| crystal | symmetry | system | functional | remark | result |
|---|---|---|---|---|---|
| OH-terminated α-cristobalite SiO2(101) with 4.9 single Si-OH groups per nm² | - | band of the Si-O stretch of OH bonded to Si (mixed with the motion of the slab's own bonds; bend of OH bonded to Si; one mode per cell) at the reacting site before the step O-HfCl3* + H2S → O-HfCl2(SH)* + HCl (earlier: HfCl4 binds at O-H and loses Cl as HCl), cell covering 1.6 square nanometres | DFT (PBEsol) | not checked against measurements; rough, from few k-points | infrared intensity (per cell, summed over both in-plane directions) 37 km/mol |
| O interstitial in amorphous Ga-Zn-O (Ga:Zn = 1:5) | - | site that forms a peroxide in charge state 0, with one O bonded to Zn at 1.93 and 1.95 Å and the other to Zn at 1.95 Å and Ga at 1.98 Å | DD-PBE0 | a learned potential made the glass; not checked against measurements, and a related check on crystals missed; a single hole may be bound too weakly; one site in one model | effective correlation energy U -1.29 eV |
| an isolated pair of neutral Si and Cs atoms | - | lowest electronic state found, head-on collision, by centre-of-mass energy | scalar-relativistic Hartree-Fock | not checked against measurements | distance of closest approach (at 1 eV) 2.477 Å; distance of closest approach (at 3 eV) 2.203 Å; distance of closest approach (at 10 eV) 1.805 Å; distance of closest approach (at 30 eV) 1.481 Å; distance of closest approach (at 100 eV) 1.130 Å; distance of closest approach (at 300 eV) 0.823 Å |
| Cu(110) + 5.6 Cl/nm² (adsorbed on the bare surface) | - | removal of one surface atom as Cu(g), simulation cell with a 0.72 nm² cross-section parallel to the surface | r2SCAN+rVV10 | not checked against measurements; an upper bound | removal energy (at the easiest site found, with any ligands taken from the surface) 4.65 eV |
| GaAs | F-43m | in tension along [211], other stresses relaxed | RPBE | - | true tensile stress (at 1% tensile strain) 0.97 GPa; true tensile stress (at 2.5% tensile strain) 2.38 GPa; true tensile stress (at 5% tensile strain) 4.57 GPa; true tensile stress (at 7.5% tensile strain) 6.45 GPa; true tensile stress (at 10% tensile strain) 8.02 GPa; true tensile stress (at 12.5% tensile strain) 9.19 GPa |
| MgZn2-type YRe2 | - | relaxed using the r2SCAN functional | r2SCAN + Boltzmann transport with a constant mean free path | this method missed its lab check; the mean Hall coefficient's sign depends on the scattering that is assumed; the bands' parts of the mean Hall coefficient nearly cancel, so unequal scattering could change even its sign | ordinary weak-field Hall coefficient at 295 K (negative if electron-like) (field along a) -2.22 ×10⁻¹⁰ m³/C; ordinary weak-field Hall coefficient at 295 K (negative if electron-like) (field along c) 0.952 ×10⁻¹⁰ m³/C; ordinary weak-field Hall coefficient at 295 K (negative if electron-like) (averaged over directions) -1.16 ×10⁻¹⁰ m³/C |
| gaseous MoOCl3 | - | name: trichlorooxomolybdenum | binary-encounter-Bethe (BEB) theory on Hartree-Fock orbitals with an ωB97M-V threshold | not checked against measurements; Hartree-Fock's electronic state may differ from DFT's | total electron-impact ionization cross section at 10 eV 0.0521 Å²; total electron-impact ionization cross section at 12 eV 0.186 Å²; total electron-impact ionization cross section at 15 eV 1.01 Å²; total electron-impact ionization cross section at 20 eV 4.11 Å²; total electron-impact ionization cross section at 30 eV 8.58 Å²; total electron-impact ionization cross section at 50 eV 12.4 Å² |
| SiMe3(NMe2) adsorbed on GaN(0001), with OH on three in four of the top Ga atoms and H2O on the rest | - | coverage 0.95 per nm², reacted: SiC5H16N (with H from the surface, unbound) | HSE06-D3//r2SCAN+rVV10 | not checked against measurements; the slab has an unscreened polarization field; the surface is metastable, as it has a lower form; other products may be lower | reactive adsorption energy from the gas (negative if exothermic) -0.86 eV |
| TaC | Fm-3m, no. 225 | bound O–vacancy pair, with the vacancy on the C site, | r2SCAN meta-GGA | not checked against measurements | log10 of the vacancies per host atom needed to trap half of the O (100 °C) -68.2; log10 of the vacancies per host atom needed to trap half of the O (400 °C) -37.9; log10 of the vacancies per host atom needed to trap half of the O (800 °C) -23.9 |
| Si replacing Mo at the (103)[010] STGB in C11b MoSi2 | - | a single antisite in a boundary cell of area 0.99 nm² | RPBE | not checked against measurements | segregation energy from a substitutional site in bulk MoSi2 (negative if bound) (most stable site) -1.25 eV |
| NH2/NH-terminated a-Si3N4 with 3.4 HF/nm² adsorbed (rearranged structure) | - | simulation cell with a 1.16 nm² cross-section parallel to the surface | rev-vdW-DF2//r2SCAN+rVV10 | a rebuilt layer, which a real surface needn't reach; one patch of a glass that a learned potential made | shift of the vacuum level from the unmodified surface (against the potential deep in the slab) 0.23 eV |
| otherwise clean Si(001)-(2×1) with one subsurface C atom directly below the reaction site | - | reaction SiH2Cl* → SiHCl* + H* (decomposition of an adsorbed fragment; the group's H moves to a surface Si atom that is three or more bonds from its site, and its Si atom bonds to a surface Si atom that is two bonds from its site) at the two atoms of one dimer (Si-SiH2Cl and Si-Cl), cell cross-section 2.36 nm² parallel to the surface | rev-vdW-DF2//r2SCAN+rVV10 | r2SCAN+rVV10 missed its lab check on barriers; other bonds change too | reverse barrier 1.92 eV |
| reaction Mo((CH3)3CN)2(N(CH3)2)2(NH)* → Mo((CH3)3CN)2(N(CH3)2)(NH)* + N(CH3)2* on Mo/N-terminated β-Mo2N(001) | - | - | harmonic transition-state theory on r2SCAN+rVV10//rev-vdW-DF2 | the same calculation in rev-vdW-DF2 missed its lab check on barriers; the program warned about an electronic state | log10 of the backward rate constant in s⁻¹ (300 °C, per site at unit coverages) -5.6 |
| an isolated pair of neutral Cr and Nb atoms | - | lowest electronic state found | scalar-relativistic r2SCAN | - | highest occupied orbital energy (2 Å apart) -4.29 eV |
| dissociation of adsorbed CH2CH into adsorbed CH2C and H on the Co/Si-terminated CoSi2(110) surface | - | - | RPBE//rev-vdW-DF2 | - | activation barrier from the adsorbed reactant 1.31 eV |
| the reaction Ru(acac)3* + H* → Ru(acac)2* + Hacac* on Ru/Si-terminated CsCl-type RuSi(110) | - | Hacac: acetylacetone (enol), acac: acetylacetonate | optB88-vdW//rev-vdW-DF2 | this method puts whole depositions too far uphill | reaction energy (each species adsorbed separately) -1.26 eV |